crystal; symmetry; theory; result
Mg₂V₂O₇; C2/m; r2SCAN; "electron self-trapping energy 0.72 eV; electron polaron level depth (E_CBM − ε_pol) 1.65 eV"
Ti₄MoSiSb₂; I4/mcm; r2SCAN; V/N 17.1 A^3/atom
Cu3Au-type Pt₃Pb; -; PBE; magnetic moment 0.00 μ_B/atom
La₃ThPO₅; P3m1; PBE; calculated band-gap energy 1.58 eV